EAM (force field) predicts that NiCoFe$_{2}$ (space group #160) has a lowest optical-branch frequency at the BZ center (negative for an imaginary mode) of 78.55 cm^-1.
GGA-PBEsol gives Pd9CuBi2 (space group P4/mmm) a density of electronic states g(E) within roughly 0.4 eV on either side of the Fermi level of 0.676 states/eV per atom.